First-principles data

| formula | case | functional | remark | result |
|---|---|---|---|---|
| P at the coincidence-site interface formed by Ru(0001) and 3C-SiC(111) with Si termination | one solute atom per 0.76 nm², matched at 4:3 surface cells, rotated by 30°, SiC strained by 1.4% and 1.4% | DFT-r2SCAN | this method missed its lab check; an idealized interface, with no sites tried inside the SiC | Rice-Wang change in the work of separation per solute atom (negative if embrittling) (solute on the Ru fracture surface) -1.62 eV; change in the work of separation per area (solute on the Ru fracture surface) -0.34 J/m² |
| N at the Σ9 (114)[1-10] symmetric tilt grain boundary in fcc Cu | one solute atom per 1.08 nm² | DFT-PBEsol | only its sign in r2SCAN was checked against measurements; the fracture surfaces are metastable | Rice-Wang change in the work of separation per solute atom (negative if embrittling) (solute left where the cleavage finds it) -0.32 eV |
| Mo(S) Σ3 (112)/[1-10] symmetric tilt grain boundary, bcc Mo host with S at the boundary | one solute atom per 0.73 nm² | RPBE | only its sign in r2SCAN was checked against measurements | Rice-Wang change in the work of separation per solute atom (negative if embrittling) (solute left where the cleavage finds it) -2.92 eV |
| Ni-substituting Si at the [001] symmetric tilt Σ5 (210) grain boundary in CsCl-type NiAl | one solute atom per 0.73 nm² | RPBE | not checked against measurements | Rice-Wang change in the work of separation per solute atom (negative if embrittling) (solute at its most stable site on either fracture surface) -0.89 eV |
| P substituting for Si at the Σ9 (221)[1-10] symmetric tilt grain boundary in fluorite CoSi2 | one solute atom per 1.27 nm² | DFT-PBEsol | not checked against measurements | Rice-Wang change in the work of separation per solute atom (negative if embrittling) (solute at its most stable site on either fracture surface) -0.45 eV |
| interstitial B at the (103)[010] symmetric tilt grain boundary in C11b MoSi2 | one solute atom per 0.99 nm² | DFT-PBEsol | not checked against measurements | Rice-Wang change in the work of separation per solute atom (negative if embrittling) (solute left where the cleavage finds it) -1.55 eV |
| S on the Sc site at the coincidence interface between Al3Sc(111) and O-terminated α-quartz SiO2(0001) | one solute atom per 0.87 nm², matched at 3:4 surface cells, rotated by 30°, SiO2 strained by 1.7% and 1.7% | RPBE | the same calculation in r2SCAN missed its lab check; an idealized interface, with no sites tried inside the SiO2; the partner has distorted; a lower structure may exist; the conductor would break within itself first; the fracture surfaces are metastable; the bare oxygen-rich face may have a lower form | Rice-Wang change in the work of separation per solute atom (negative if embrittling) (solute on the Al3Sc fracture surface) -0.23 eV |
| P-doped (20-21)[1-210] symmetric tilt GB in hcp Ru | one solute atom per 0.72 nm² | RPBE | only its sign in r2SCAN was checked against measurements | Rice-Wang change in the work of separation per solute atom (negative if embrittling) (solute at its most stable site on either fracture surface) -1.71 eV |
| Cl_Si at the (113) twin boundary in C54 TiSi2 | one solute atom per 0.72 nm², with a the shortest axis and c the longest | DFT-r2SCAN | not checked against measurements; the fracture surfaces are metastable | Rice-Wang change in the work of separation per solute atom (negative if embrittling) (solute left where the cleavage finds it) -2.69 eV; change in the work of separation per area (solute left where the cleavage finds it) -0.60 J/m²; free-surface segregation energy from a substitutional site in bulk TiSi2 (negative if bound) (solute left where the cleavage finds it) -3.63 eV |
| Si substituting for Al at the coincidence interface of NiAl(110) with Si-terminated 3C-SiC(111) | one solute atom per 1.16 nm², matched at 10:14 surface cells, rotated by 10.9°, SiC strained by 1.4% and -0.6% | DFT-r2SCAN | this method missed its lab check; an idealized interface, with no sites tried inside the SiC; includes a transfer of charge that parted faces wouldn't have | Rice-Wang change in the work of separation per solute atom (negative if embrittling) (solute on the SiC fracture surface) 1.70 eV; change in the work of separation per area (solute on the SiC fracture surface) 0.23 J/m² |
| interstitial B at the coincidence interface of C54 TiSi2(001) with bcc Ta(110) | one solute atom per 1.18 nm², matched at 6:15 surface cells, rotated by 10.7°, Ta strained by 1.6% and 0.2%, with a the shortest axis and c the longest | DFT-r2SCAN | this method missed its lab check; an idealized interface, with no sites tried inside the Ta; the conductor would break within itself first | Rice-Wang change in the work of separation per solute atom (negative if embrittling) (solute on the TiSi2 fracture surface) 0.24 eV; change in the work of separation per area (solute on the TiSi2 fracture surface) 0.03 J/m² |
| θ-CuAl2 with Ru substituted on Cu sites at the (101)[010] symmetric tilt grain boundary | one solute atom per 0.92 nm² | DFT-r2SCAN | not checked against measurements; a lower structure of the clean boundary exists | Rice-Wang change in the work of separation per solute atom (negative if embrittling) (solute at its most stable site on either fracture surface) 0.38 eV; change in the work of separation per area (solute at its most stable site on either fracture surface) 0.07 J/m²; free-surface segregation energy from a substitutional site in bulk CuAl2 (negative if bound) (solute at its most stable site on either fracture surface) 0.11 eV |
| interstitial H at the Σ11 (113)[1-10] symmetric tilt grain boundary in fluorite NiSi2 | one solute atom per 0.72 nm² | DFT-r2SCAN | not checked against measurements | Rice-Wang change in the work of separation per solute atom (negative if embrittling) (solute at its most stable site on either fracture surface) -0.69 eV; change in the work of separation per area (solute at its most stable site on either fracture surface) -0.15 J/m²; free-surface segregation energy from an interstitial site in bulk NiSi2 (negative if bound) (solute at its most stable site on either fracture surface) -1.91 eV |
| interfacial Cr in the Cu(111)/Si3N4(0001) coincidence interface (beta polymorph of Si3N4) | one solute atom per 0.50 nm², matched at 9:1 surface cells, rotated by 0°, Si3N4 strained by -0.3% and -0.3% | RPBE | the same calculation in r2SCAN missed its lab check; an idealized interface, with no sites tried inside the Si3N4; the conductor would break within itself first; the fracture surfaces are metastable | Rice-Wang change in the work of separation per solute atom (negative if embrittling) (solute on the Cu fracture surface) 0.71 eV |
| Ti at the Mo(110)/TiN(111) coincidence interface with N-terminated TiN | one solute atom per 0.98 nm², matched at 14:13 surface cells, rotated by 0.8°, TiN strained by 0.2% and -2.7% | DFT-r2SCAN | this method missed its lab check; an idealized interface, with no sites tried inside the TiN; the fracture surfaces are metastable | Rice-Wang change in the work of separation per solute atom (negative if embrittling) (solute on the TiN fracture surface) -2.05 eV; change in the work of separation per area (solute on the TiN fracture surface) -0.33 J/m² |
| sigma-5 (210)[001] symmetric tilt grain boundary in fcc Ir with Co impurity | one solute atom per 0.83 nm² | DFT-PBEsol | only its sign in r2SCAN was checked against measurements; the fracture surfaces are metastable | Rice-Wang change in the work of separation per solute atom (negative if embrittling) (solute at its most stable site on either fracture surface) -0.35 eV |